Simulation summary

formula	space group	theory	absorption cross section per particle volume (C_abs/V) for a small sphere immersed in water, 400 to 700 nm [μm²/μm³]	absorption cross section per particle volume (C_abs/V) for a small sphere immersed in water, 700 to 1350 nm [μm²/μm³]
Nb2PdS5	C2/m	r²SCAN	8.4	5.8
Ba2Au5Ga4	Fmmm, No. 69	r²SCAN	20	5.0
LaSc2Fe	P4/mmm, No. 123	r²SCAN	19	5.0
Pt15AgZn4	P4/mmm, No. 123	r²SCAN	15	3.2
Ba2V2O5	P4/mmm, No. 123	r2SCAN+U	4.1	5.4
VMoNi	P4/nmm	r²SCAN	8.4	2.5
Pd7Al3	C2/m, No. 12	r²SCAN	18	4.5
V4MnFe3	P4/mmm	r²SCAN	10	6.4